{"formula": "•As≡Ga2Al dangling bond with an added H, near the Al2O3/GaAs(001) interface with As termination", "case": "1.0 Å into the GaAs from interface 2, the lower As-terminated (001) face of GaAs against Al2O3", "xc": "DFT-HSE06", "remark": "one site in one model; one charge is only metastable; a lower structure may be missing; a nearby site is lower; a lower state of another sort isn't counted; this method missed its lab check", "energy of the +1/0 transition level relative to the valence-band edge of GaAs [eV]": -0.35}